Pd2ZrIn (space group Fm-3m, cubic); DFT-r2SCAN; 1D u_rms(Pd) at 298 K 0.134 Å; 1D u_rms(Zr) at 298 K 0.100 Å; 1D u_rms(In) at 298 K 0.107 Å
MnSn2 (space group I4/mcm, tetragonal); DFT-r2SCAN; 1D u_rms(Mn) at 298 K 0.091 Å; 1D u_rms(Sn) at 298 K 0.104 Å
CaV(CO3)2 (space group R-3, rhombohedral); r²SCAN+U; 1D u_rms(Ca) at 298 K 0.088 Å; 1D u_rms(V) at 298 K 0.075 Å; 1D u_rms(C) at 298 K 0.081 Å; 1D u_rms(O) at 298 K 0.099 Å
Cs2Mn3S4 (space group Ibam, orthorhombic); r²SCAN+rVV10; 1D u_rms(Cs) at 298 K 0.132 Å; 1D u_rms(Mn) at 298 K 0.109 Å; 1D u_rms(S) at 298 K 0.111 Å